First-principles data

CaCuF4 in Pnc2, no. 30 by r2SCAN+U → Cu quadrupolar coupling magnitude 132 MHz, frequency of the uppermost Cu NQR line 67.4 MHz
TaCrFe4 in P-3m1, no. 164 by r2SCAN → Cr quadrupolar coupling magnitude 3.82 MHz, frequency of the uppermost Cr NQR line 1.91 MHz
Mg2Al2S5 in P-3m1, no. 164 by r2SCAN+rVV10 → Al quadrupolar coupling magnitude 9.13 MHz, frequency of the uppermost Al NQR line 2.74 MHz
MgNiO2 in R-3m, no. 166 by r2SCAN+U → Ni quadrupolar coupling magnitude 0.402 MHz, frequency of the uppermost Ni NQR line 0.201 MHz, electric field gradient V_zz at O -0.191 ×10²¹ V/m², asymmetry parameter of the electric field gradient at O 0.00, O quadrupolar coupling magnitude 0.118 MHz, frequency of the uppermost O NQR line 0.035 MHz
C11H10ClCuN3O2 in P-1 by r2SCAN+rVV10 → Cl quadrupolar coupling magnitude 7.73 MHz, frequency of the uppermost Cl NQR line 4.02 MHz
Sc8Cu2Al in C2/m by r2SCAN → Al quadrupolar coupling magnitude 1.81 MHz, frequency of the uppermost Al NQR line 0.489 MHz
K2Na2HgSb2 in R-3m, no. 166 by r2SCAN+rVV10 → Na quadrupolar coupling magnitude 3.32 MHz, frequency of the uppermost Na NQR line 1.66 MHz, electric field gradient V_zz at Sb 23.6 ×10²¹ V/m², asymmetry parameter of the electric field gradient at Sb 0.00, Sb quadrupolar coupling magnitude 310 MHz, frequency of the uppermost Sb NQR line 93.1 MHz
Ta2MnAl3 in P63/mmc, no. 194 by r2SCAN → Mn quadrupolar coupling magnitude 11.3 MHz, frequency of the uppermost Mn NQR line 3.30 MHz, electric field gradient V_zz at Al -1.29 ×10²¹ V/m², asymmetry parameter of the electric field gradient at Al 0.57, Al quadrupolar coupling magnitude 4.59 MHz, frequency of the uppermost Al NQR line 1.30 MHz
La2ScZrSb4 in P2/m, no. 10 by r2SCAN+rVV10 → Zr quadrupolar coupling magnitude 5.91 MHz, frequency of the uppermost Zr NQR line 1.70 MHz
Ti2FeCoSb2 in P-4m2, no. 115 by r2SCAN → Sb quadrupolar coupling magnitude 35.4 MHz, frequency of the uppermost Sb NQR line 10.1 MHz
CaMnO2 in Fd-3m, no. 227 by r2SCAN+U → Mn quadrupolar coupling magnitude 6.82 MHz, frequency of the uppermost Mn NQR line 2.04 MHz, electric field gradient V_zz at O -0.29 ×10²¹ V/m², asymmetry parameter of the electric field gradient at O 0.22, O quadrupolar coupling magnitude 0.178 MHz, frequency of the uppermost O NQR line 0.053 MHz
KMoP2O7 in P21/c, no. 14 by r2SCAN+U → Mo quadrupolar coupling magnitude 0.773 MHz, frequency of the uppermost Mo NQR line 0.205 MHz
Ca3CuAl3Sn2 in P-62m, no. 189 by r2SCAN → Cu quadrupolar coupling magnitude 5.38 MHz, frequency of the uppermost Cu NQR line 2.69 MHz, electric field gradient V_zz at Al -0.98 ×10²¹ V/m², asymmetry parameter of the electric field gradient at Al 0.24, Al quadrupolar coupling magnitude 3.49 MHz, frequency of the uppermost Al NQR line 1.03 MHz
CsAsF4 in P21 by r2SCAN → As quadrupolar coupling magnitude 177 MHz, frequency of the uppermost As NQR line 89.0 MHz
ScSI in Pmmn, no. 59 by r2SCAN+rVV10 → S quadrupolar coupling magnitude 1.17 MHz, frequency of the uppermost S NQR line 0.675 MHz, electric field gradient V_zz at I -15.1 ×10²¹ V/m², asymmetry parameter of the electric field gradient at I 0.10, I quadrupolar coupling magnitude 251 MHz, frequency of the uppermost I NQR line 75.1 MHz
MgZrZn in I4mm by r2SCAN → Zr quadrupolar coupling magnitude 8.47 MHz, frequency of the uppermost Zr NQR line 2.54 MHz, electric field gradient V_zz at Zn -1.17 ×10²¹ V/m², asymmetry parameter of the electric field gradient at Zn 0.00, Zn quadrupolar coupling magnitude 3.45 MHz, frequency of the uppermost Zn NQR line 1.03 MHz
C14H14CoN8O2 in P21/c by r2SCAN+rVV10 → O quadrupolar coupling magnitude 11.4 MHz, frequency of the uppermost O NQR line 3.36 MHz
Mg4In10Ga in I4/m by r2SCAN → Ga quadrupolar coupling magnitude 0.722 MHz, frequency of the uppermost Ga NQR line 0.361 MHz
Sr2RuRhGe2 in P-4m2, no. 115 by r2SCAN → Ge quadrupolar coupling magnitude 9.60 MHz, frequency of the uppermost Ge NQR line 1.60 MHz
RbCaP3O9 in P-6c2, no. 188 by r2SCAN → Ca quadrupolar coupling magnitude 0.837 MHz, frequency of the uppermost Ca NQR line 0.179 MHz, electric field gradient V_zz at P -7.78 ×10²¹ V/m², asymmetry parameter of the electric field gradient at P 0.86
RbK2TiBr6 in P1, no. 1 by r2SCAN+U+rVV10 → Ti quadrupolar coupling magnitude 52.7 MHz, frequency of the uppermost Ti NQR line 11.3 MHz
Sc2ZrAgO in P4/mmm, no. 123 by r2SCAN → O quadrupolar coupling magnitude 0.111 MHz, frequency of the uppermost O NQR line 0.033 MHz
Ba2Sc2O5 in Pbam, no. 55 by r2SCAN → Sc quadrupolar coupling magnitude 25.3 MHz, frequency of the uppermost Sc NQR line 5.42 MHz
BaAg2SnSe2S2 in C2, no. 5 by r2SCAN+rVV10 → S quadrupolar coupling magnitude 18.9 MHz, frequency of the uppermost S NQR line 10.4 MHz